Within PBEsol, a neutral Zn-site vacancy (site 1 of 4) in ordered Mg0.375Hg0.125Zn0.5Te in P3m1 (supercell size: 48 atoms, reference: pure elements) is found to have a defect formation enthalpy ΔHf of 2.5 eV. Sn3Ge4Se2Te5 in Cm was studied in r²SCAN+rVV10, where its computed gap between the highest occupied and lowest unoccupied levels equals 0.143 eV. Within r2SCAN, Ti replacing Bi (site 2 of 2) in Sr2Bi2O5 in Pnma (1/8 substitution) is found to have a ΔE_sub of -4.0 eV. Within PBEsol, Ti2Mn3Te4 in Cm (remark: doubtful) is found to have an average distance from Ti to its 7 nearest neighbors of 2.756 Å and an average distance from Mn to its 7 nearest neighbors of 2.722 Å. Within MACE-MPA-0 (machine-learned potential), a neutral O-site vacancy (site 2 of 2) in barium tin oxide in P4/mmm (referenced to the elemental phases, 30 atoms per supercell, biaxial ε∥ = -3% in (001)) is found to have a defect formation enthalpy ΔHf of 4.3 eV. A (100)-oriented slab of Zr2AlSi2 (around 8 Å in thickness, indices relative to the ordered structure's axes, outermost Al exchanged for Sn) was studied in N12-SX, where its DOS within ~0.2 eV of EF equals 0.280 states/eV per atom. Sb replacing Cd (site 2 of 2) in ordered Mg0.375Cd0.375Zn0.25Se in P-4 (1/6 substitution) was studied in HISS (remark: doubtful), where its computed largest eigenvalue gap in the neighborhood of the Fermi level equals 0.642 eV, its net spin magnetic moment per cell equals 0.250 Bohr magnetons and its maximum local spin moment equals 0.083 Bohr magnetons. The (110) surface of AuCu3 in Pmmm (8.6 Å thick film) was studied in PBEsol, where its workfunction equals 5.0 eV.